compound, symmetry, case, theory, remark, result
VPt2S6, P-3m1, "Fe substituting for V, 1 in 4", rVV10, -, density of states within about 0.4 eV of the Fermi level 0.394 states/eV per atom; spin polarisation near the Fermi level 27.81 %; net spin moment of the cell 5.428 μB; largest spin moment on one atom 2.179 μB
Mg3Y3AuCu2, "P31m, trigonal", "neutral Au-on-Cu antisite defect (Au_{Cu}), 27-atom cell", DFT (PBEsol), -, density of states within about 0.4 eV of the Fermi level 0.840 states/eV per atom
CrB-type YSi, -, "Sn substituting for Si (Sn_{Si}), 1 in 16", mBEEF, -, density of states within about 0.4 eV of the Fermi level 0.492 states/eV per atom
Mg4Au3As, R-3m, "Cd substituting for Au (14-fold site), 1 in 12", SOGGA, -, density of states within about 0.4 eV of the Fermi level 0.283 states/eV per atom
AuInSn, "P42/mmc, tetragonal", "Mg substituting for Sn (Mg_{Sn}), 1 in 8", DFT (r2SCAN), -, density of states within about 0.4 eV of the Fermi level 0.340 states/eV per atom
AuCu I, -, "Hg substituting for Au (Hg_{Au}), 1 in 16", GAM, doubtful: it relaxed to a cell whose proportions differ from the given one's by over 8%, density of states within about 0.4 eV of the Fermi level 0.283 states/eV per atom
NbW3S3Se5, "P3m1, trigonal", -, DFT (r2SCAN), -, density of states within about 0.4 eV of the Fermi level 0.246 states/eV per atom
CoPdNi6, Cmmm, "Cu substituting for Ni (site 3 of 3), 1 in 24", r²SCAN+rVV10, -, density of states within about 0.4 eV of the Fermi level 1.029 states/eV per atom; spin polarisation near the Fermi level -72.46 %; net spin moment of the cell 25.95 μB; largest spin moment on one atom 2.014 μB
La5Ag2Zn, "I4/mcm, tetragonal", -, hybrid DFT (HSE06), -, density of states within about 0.4 eV of the Fermi level 0.912 states/eV per atom
Cr3NbTi2N6, P3m1, "neutral N vacancy (site 3 of 6), 48-atom cell", SOGGA, -, density of states within about 0.4 eV of the Fermi level 0.540 states/eV per atom; spin polarisation near the Fermi level 27.97 %; net spin moment of the cell 28.34 μB; largest spin moment on one atom 2.449 μB
Ni4AuGa3, P4/mmm, -, HSE03, -, density of states within about 0.4 eV of the Fermi level 0.379 states/eV per atom
NbMo15, "Pm-3m, cubic", "neutral Mo vacancy (V_{Mo}) (site 3 of 4), 32-atom cell", DFT (r2SCAN), -, density of states within about 0.4 eV of the Fermi level 0.586 states/eV per atom
L12 MnPt3, Pm-3m, "Mg substituting for Mn, 1 in 8", OFR2, -, density of states within about 0.4 eV of the Fermi level 0.758 states/eV per atom; spin polarisation near the Fermi level 22.63 %; net spin moment of the cell 29 μB; largest spin moment on one atom 3.822 μB
Ba6RhPd, C2/m, -, DFT (PBEsol), -, density of states within about 0.4 eV of the Fermi level 0.749 states/eV per atom
Ti3Pd5, "P4/mmm, tetragonal", "As substituting for Ti (As_{Ti}) (next to 10 Pd and 4 Ti), 8.33% As", DFT-LDA, -, density of states within about 0.4 eV of the Fermi level 0.865 states/eV per atom
TiV5Sb2, P-4m2, -, DFT (PBEsol), -, density of states within about 0.4 eV of the Fermi level 1.118 states/eV per atom
ordered TaW1.5Mo0.5N3, "P3m1, trigonal", -, DFT (r2SCAN), -, density of states within about 0.4 eV of the Fermi level 0.590 states/eV per atom
In4Se3S2, "C2/m, monoclinic", "Zn substituting for In (Zn_{In}) (next to 3 S and 3 Se), 1 in 12", r²SCAN+SOC, -, density of states within about 0.4 eV of the Fermi level 0.209 states/eV per atom
eta-carbide-type Ti3Cu3O, -, "S substituting for O (S_{O}), 1 in 4", r²SCAN+rVV10, "doubtful: the average over energy may be far from the value at the Fermi level itself, and can even change the other way", density of states within about 0.4 eV of the Fermi level 0.855 states/eV per atom
WP2, Cmc21, "Ge substituting for W, 1 in 12", DFT (r2SCAN), -, density of states within about 0.4 eV of the Fermi level 0.237 states/eV per atom
Y3Ag2Si4, "C2/m, monoclinic", "neutral Ag vacancy (V_{Ag}), 27-atom cell", r²SCAN+SOC, -, density of states within about 0.4 eV of the Fermi level 0.342 states/eV per atom
Ti10Al3Sb3, "P-62m, hexagonal", "neutral Sb vacancy (V_{Sb}), 32-atom cell", DFT (r2SCAN), -, density of states within about 0.4 eV of the Fermi level 0.923 states/eV per atom
HfZrCTe, "P-3m1, trigonal", "neutral Te-on-Hf antisite defect (Te_{Hf}), 32-atom cell", LAK, -, density of states within about 0.4 eV of the Fermi level 0.264 states/eV per atom
Si5CGe4, Cm, "Mn substituting for Si (site 4 of 5), 1 in 20", DFT (r2SCAN), -, density of states within about 0.4 eV of the Fermi level 0.084 states/eV per atom; spin polarisation near the Fermi level 45.85 %; net spin moment of the cell 3.067 μB; largest spin moment on one atom 3.202 μB